DFT results

Ga4SiGe3O14 in R-3m by DFT-LDA (remark: doubtful: it includes the strain energy of another functional's geometry) -> formation enthalpy -2.1 eV/atom
RbScSe2 in P-3m1 by HSE06 hybrid DFT -> computed E_g (direct) 2.696 eV
WTaNbMo3 in Cmm2 by r2SCAN meta-GGA -> electrical resistivity at 300 K 6 μΩ-cm
In2TiCl6 in C2/m by r2SCAN+rVV10 (remark: doubtful) -> m_e* 1.39 m₀
MgAg2SnSe4 in P-42m, uniaxial strain ∥ [001]: -1.5% by DFT (PBEsol) -> computed electronic band gap 0.0 eV
Nb2VAu in P4/mmm by rSCAN -> average DOS within approximately ±0.2 eV of the Fermi level 0.859 states/eV per atom, average Fermi velocity 3.934 10⁵ m/s
MgAgBi in P63mc by DFT (PBEsol) -> single-crystal elastic constant C33 80.72 GPa, single-crystal elastic constant C44 9.10 GPa, Poisson's ratio (Voigt–Reuss–Hill average) 0.405, polycrystalline longitudinal sound velocity 2.997 km s⁻¹, aggregate shear-wave velocity V_S 1.200 km s⁻¹, Debye temperature from elastic wave velocities 140.1 K
Hg3Se2Te in Pmm2 by DFT-LDA -> volume 30 Å³/atom
VCr3Ru4 in Im-3m by WC (remark: doubtful: it includes the strain energy of another functional's geometry) -> VRu–CrRu mixing energy (Pm-3m endmembers as reference) -15.14 meV per atom
Sc6Si2Te3Se in C2 by r2SCAN+SOC -> volume 23 Å³/atom
LuTaGe4 in Amm2 by SCAN+rVV10 -> formation enthalpy -0.4 eV/atom
CaMgTl2I6 in Pm by rVV10 -> K_0 18 GPa
NaTlZnS2 in C2/m, lattice fixed to that of NaTlCdS2 by GW (G0W0 from HSE06) -> computed electronic band gap 2.6 eV
NaIF2 in P63/mmc by DFT (PBEsol) -> volume 21 Å³/atom
IrNi7 in Fm-3m by PBEsol+DMFT -> largest lasting magnetic moment of any d shell in the paramagnetic regime 0.472 μB, maximum short-time (τ = 0) d-shell moment 1.052 μB, quasiparticle mass enhancement factor m*/m_b 2.007
CaAl2C2 in P-3m1 by PET-MAD-S 1.6 (machine-learned potential) -> formation enthalpy -0.4 eV/atom